First-principles data

r2SCAN + spin-orbit coupling gives orthorhombic Mn₂Pd₅Pt in Pbam a MAE density of 0.44 MJ/m³, an E_MCA of 0.16 meV per magnetic atom, a μ₀H_K of 1.1 T, a magnetic hardness parameter κ of 0.77 and a theoretical maximum energy product of 184 kJ/m³.
r2SCAN + spin-orbit coupling gives tetragonal Fe₄Co₃ in I4/mmm a MAE density of -0.029 MJ/m³ and an E_MCA of -0.0021 meV per magnetic atom.
r2SCAN+rVV10 with HSE06 band edges gives the Cr(110)–1L Bi₂Se₃ interface (remark: the sheet didn't stay whole; this method failed a lab check: a barrier's change between two contacts, against spectra) a Schottky barrier height for electrons of -0.70 eV.
DFT-r2SCAN gives orthorhombic Nd₃Ir in Pnma an EFG V_zz (Ir) of 20.9 ×10²¹ V/m², an Ir-site field-gradient asymmetry parameter of 0.59, an absolute value of the nuclear quadrupole coupling constant of iridium of 412 MHz and a highest ν_NQR(Ir) of 218 MHz.
r2SCAN + spin-orbit coupling predicts that orthorhombic La₃AsS₆ in Cmc2₁ has a Seebeck coefficient S of the undoped material at 900 K of 159 uV/K.
DFT-r2SCAN predicts that the 197Au Mössbauer spectrum of ScMgAu2Al2 in P-3m1 has a quadrupole splitting ΔE_Q of Au of 3.22 mm/s, an EFG V_zz (Au) of 30.3 ×10²¹ V/m² and an Au-site field-gradient asymmetry parameter of 0.00.
r2SCAN+rVV10 gives P63/mmc YSF(0001) on P42/mmc PtS(100) a separation work of 0.46 J m-2.
DD-RSH-CAM gives hydrogen in an interstitial position in cubic DyPtSb in F4̄3m (remark: further charges may be stable; 4f levels left out) a (+/−) level relative to the valence band maximum of 0.08 eV and a (+/−) level's depth below the conduction band minimum of 0.60 eV.